- CaAuGa in Pnma: r2SCAN longest Ca bond length in the first coordination shell 3.821 Å
- orthorhombic Ga<sub>2</sub>Ca<sub>2</sub>O<sub>5</sub> in Ima2, #46, +2% isotropic strain within the (001) plane: r2SCAN longest Ca bond length in the first coordination shell 2.562 Å, (001) out-of-plane strain -1.350 %